Relaxed structures from a DFT study of Nb on W's site next to a vacancy of Se in WSe2 (P63/mmc); 2H polytype, at the measured lattice

They can include metastable forms, forms that only their symmetry keeps from distorting, and reference structures, such as a clean host or a free molecule. Many lattices were held, and may come from another functional. Learned potentials proposed many of the starting structures, and made any amorphous part.

A supercell with the defect (1 Nb, 79 Se and 39 W atoms, charge -1), relaxed in r2SCAN:
119
Lattice="6.564 -11.3692 0 3.282 0 12.96 -11.487 -8.5269 0" pbc="T T T"
Se -3.281 -18.948 1.573
Se -4.924 -16.107 1.575
Se -1.642 -16.109 1.573
Se -6.563 -13.263 1.574
Se -3.284 -13.262 1.576
Se -0.001 -13.263 1.57
Se 3.281 -13.264 1.57
Se -8.204 -10.42 1.573
Se -4.924 -10.421 1.574
Se -1.643 -10.422 1.574
Se 1.639 -10.422 1.572
Se 4.923 -10.421 1.572
Se -6.565 -7.58 1.572
Se -3.284 -7.581 1.572
Se -0.002 -7.581 1.571
Se 3.282 -7.58 1.573
Se -4.923 -4.739 1.569
Se -1.643 -4.738 1.57
Se 1.641 -4.737 1.571
Se 0 -1.894 1.571
W -4.923 -18.002 3.243
W -1.64 -18 3.244
W -6.564 -15.158 3.243
W -3.28 -15.158 3.243
W 0 -15.159 3.236
W -8.205 -12.316 3.242
W -4.923 -12.316 3.245
W -1.64 -12.317 3.243
W 1.64 -12.318 3.241
W 4.921 -12.317 3.241
W -9.846 -9.474 3.242
W -6.564 -9.473 3.244
W -3.282 -9.474 3.244
W -0.001 -9.475 3.242
W 3.281 -9.476 3.242
W -4.924 -6.63 3.242
W -1.642 -6.632 3.241
W 1.64 -6.632 3.241
W -3.284 -3.79 3.24
W -0.002 -3.79 3.24
Se -3.281 -18.948 4.913
Se -4.921 -16.107 4.912
Se -1.636 -16.103 4.913
Se -6.564 -13.264 4.913
Se -3.279 -13.264 4.914
Se 0 -13.27 4.911
Se 3.28 -13.266 4.91
Se -8.205 -10.422 4.912
Se -4.923 -10.421 4.914
Se -1.641 -10.423 4.913
Se 1.64 -10.425 4.911
Se 4.923 -10.424 4.912
Se -6.563 -7.577 4.914
Se -3.284 -7.577 4.912
Se -0.001 -7.579 4.91
Se 3.281 -7.58 4.911
Se -4.929 -4.734 4.911
Se -1.644 -4.736 4.91
Se 1.64 -4.737 4.909
Se -0.001 -1.895 4.91
Se -1.6 -17.964 8.045
Se -3.226 -15.146 8.043
Se -4.896 -12.32 8.047
Se 4.905 -12.33 8.049
Se -6.551 -9.451 8.048
Se -3.279 -9.475 8.034
Se 0.003 -9.489 8.027
Se 3.28 -9.493 8.03
Se 6.574 -9.473 8.035
Se -1.65 -6.626 8.028
Se 1.644 -6.632 8.025
Se 4.938 -6.632 8.032
Se -0.015 -3.786 8.031
Se 3.291 -3.783 8.035
Se 1.647 -0.939 8.037
Se 3.194 -15.15 8.065
Se -1.572 -12.408 8.076
Se 1.607 -12.402 8.065
Se -4.966 -6.53 8.077
W -3.257 -13.271 9.725
W 3.267 -13.275 9.735
W -4.914 -10.419 9.706
W -1.629 -10.434 9.7
W 1.638 -10.438 9.7
W 4.926 -10.424 9.702
W 8.213 -10.415 9.704
W -6.555 -7.558 9.726
W -3.284 -7.567 9.701
W 0.001 -7.581 9.69
W 3.285 -7.584 9.692
W 6.576 -7.58 9.701
W -1.653 -4.735 9.701
W 1.64 -4.735 9.694
W 4.933 -4.738 9.701
W 0.002 -1.897 9.703
W 3.289 -1.888 9.704
Nb -1.537 -16.049 9.755
W 1.569 -16.025 9.785
W 0.037 -13.372 9.785
Se -1.642 -18.001 11.404
Se -3.281 -15.164 11.402
Se 3.283 -15.173 11.403
Se -4.915 -12.315 11.375
Se -1.608 -12.323 11.386
Se 1.63 -12.312 11.402
Se 4.932 -12.314 11.379
Se -6.554 -9.472 11.377
Se -3.269 -9.469 11.366
Se 0.003 -9.474 11.36
Se 3.281 -9.476 11.363
Se 6.571 -9.472 11.365
Se -4.909 -6.604 11.387
Se -1.637 -6.633 11.361
Se 1.644 -6.634 11.358
Se 4.926 -6.638 11.364
Se 0 -3.794 11.366
Se 3.284 -3.791 11.365
Se 1.645 -0.945 11.37
Se 0.026 -15.146 11.541
